crystal  space group  case  functional  result
Sn4Ge2S3Te3  P2/m  at 6 GPa  r2SCAN  distance from sulfur to the furthest atom in its first coordination sphere 3.062 Å; change in cell volume -10.17 %
C3H3BrN2S3  P2_1/m  -0.5% isotropic strain within the (001) plane  r2SCAN+D3(BJ)  distance from sulfur to the furthest atom in its first coordination sphere 1.801 Å
Cu2ZnGeSTe3  Amm2  at 1.5 GPa  r2SCAN  distance from sulfur to the furthest atom in its first coordination sphere 2.416 Å; change in cell volume -2.419 %
TaW3S4Se4  Imm2  -1.6% isotropic strain within the (010) plane  r2SCAN+D3(BJ)  distance from sulfur to the furthest atom in its first coordination sphere 2.420 Å; perpendicular strain ε⊥ along the (010) normal 0.588 %
BaCuSO  Pmmm  +0.75% uniaxial deformation along [001]  r2SCAN  distance from sulfur to the furthest atom in its first coordination sphere 2.177 Å
HoSCl  Pmmn  -  rev-vdW-DF2  distance from sulfur to the furthest atom in its first coordination sphere 2.738 Å
HfTaS2Se2  C2/m  -1.5% isotropic strain within the (100) plane  r2SCAN+D3(BJ)  distance from sulfur to the furthest atom in its first coordination sphere 2.515 Å; perpendicular strain ε⊥ along the (100) normal 0.597 %
In2GeS  Pmn2_1  at 3 GPa  r2SCAN  distance from sulfur to the furthest atom in its first coordination sphere 2.643 Å; change in cell volume -5.525 %
K4Ag3AuZr2S8  C2  -0.8% uniaxial strain along [001]  PBEsol  distance from sulfur to the furthest atom in its first coordination sphere 2.550 Å; average transverse strain 0.189 %
TiSOCl6  P-1  -3% isotropic strain within the (001) plane  r2SCAN+D3(BJ)  distance from sulfur to the furthest atom in its first coordination sphere 1.461 Å; perpendicular strain ε⊥ along the (001) normal 2.615 %
WTiSSe3  C2/m  at 2 GPa  r2SCAN+D3(BJ)  distance from sulfur to the furthest atom in its first coordination sphere 2.485 Å; change in cell volume -4.075 %
AgBi3S5  C2/m  +1.5% isotropic strain within the (100) plane  r2SCAN  distance from sulfur to the furthest atom in its first coordination sphere 3.040 Å; perpendicular strain ε⊥ along the (100) normal -1.622 %
ordered Mg0.4Zn0.6S  Imm2  +1% uniaxial deformation along [010]  HSE06  distance from sulfur to the furthest atom in its first coordination sphere 2.450 Å; average transverse strain -0.320 %
SO2  Aea2  -  HSE06+D3  distance from sulfur to the furthest atom in its first coordination sphere 1.423 Å
BiS2  C2/m  at 1 GPa  HSE06  distance from sulfur to the furthest atom in its first coordination sphere 2.809 Å; change in cell volume -4.628 %
PtNb2S4Se2  C2/m  -2.4% isotropic strain within the (010) plane  r2SCAN+D3(BJ)  distance from sulfur to the furthest atom in its first coordination sphere 2.571 Å; perpendicular strain ε⊥ along the (010) normal 0.684 %
Y3InS6  Cmc2_1  -0.75% uniaxial deformation along [100]  HSE06  distance from sulfur to the furthest atom in its first coordination sphere 2.912 Å; average transverse strain 0.175 %
Pb4SSe2Te  F222  +3% isotropic strain within the (110) plane  r2SCAN  distance from sulfur to the furthest atom in its first coordination sphere 3.137 Å; perpendicular strain ε⊥ along the (110) normal -2.130 %
TaNb2MoS8  Pmm2  at 1 GPa  r2SCAN+D3(BJ)  distance from sulfur to the furthest atom in its first coordination sphere 2.472 Å; change in cell volume -2.034 %
dimorphite (As4S3)  Pnma  +1% biaxial strain in the (001) plane  HSE06+D3  distance from sulfur to the furthest atom in its first coordination sphere 2.235 Å; perpendicular strain ε⊥ along the (001) normal -0.984 %
Cu2HgSiSeS2Te  Cm  +2% uniaxial deformation along [001]  HSE06  distance from sulfur to the furthest atom in its first coordination sphere 2.351 Å; average transverse strain -0.653 %
Ag5SbS4  C2/m  +1% uniaxial strain along [100]  r2SCAN  distance from sulfur to the furthest atom in its first coordination sphere 2.927 Å; average transverse strain -0.409 %
Sn8S4SeTe3  C2/m  -1% uniaxial deformation along [001]  r2SCAN  distance from sulfur to the furthest atom in its first coordination sphere 3.129 Å; average transverse strain 0.336 %
HfS3  P2_1/m  -3% uniaxial deformation along [100]  HSE06+D3  distance from sulfur to the furthest atom in its first coordination sphere 2.640 Å; average transverse strain 0.428 %